Simulation summary

Rh₄MnSr₂As₃ [P-4m2] by r2SCAN -> states at the Fermi level 0.47 per eV per atom